{"compound": "MoSSe", "system": "ultrathin sheet, two layers, turned 180°, S over a hollow", "method": "DFT-LDA", "remark": "doubtful", "ionization potential [eV]": 4.78}
{"compound": "PtSe2", "system": "ultrathin sheet, two layers, parallel, Se over Pt", "method": "HSE06 hybrid DFT", "ionization potential [eV]": 5.65}